Computed values

With PET-OMat-S+D3(BJ) (machine-learned potential), we obtain for Zn5SeTe4 (Imm2) a formation enthalpy of -0.43 eV atom⁻¹.

Calculations on rhombohedral Au1 Li1 O6 Ta2 (R3, rhombohedral) with DFT (PBEsol) yield a formation enthalpy of -2.23 eV atom⁻¹.

With DFT (PBE), we obtain for Cs2RbBiH6 (Fm-3m) a formation enthalpy of 0.03 eV atom⁻¹.

Calculations on tetragonal C2 Li1 Sc1 (P4/nmm, tetragonal) with PET-OMat-S (machine-learned potential) yield a formation enthalpy of -0.34 eV atom⁻¹.

Calculations on orthorhombic Ag3 W4 (Fmm2, orthorhombic) with vdW-DF-cx (remark: doubtful: it includes the strain energy of another functional's geometry) yield a formation enthalpy of 0.40 eV atom⁻¹.

With DFT (PBE), we obtain for rhombohedral Li2 O6 Ta1 V1 (R3, rhombohedral) a formation enthalpy of -2.52 eV atom⁻¹.

Calculations on trigonal Cd1 In2 O4 Si1 (P-3m1, trigonal) with r²SCAN+rVV10 yield a formation enthalpy of -1.28 eV atom⁻¹.

Calculations on monoclinic O6 Pb2 Sm1 V1 (C2/c, monoclinic) with PBE+U yield a formation enthalpy of -2.35 eV atom⁻¹.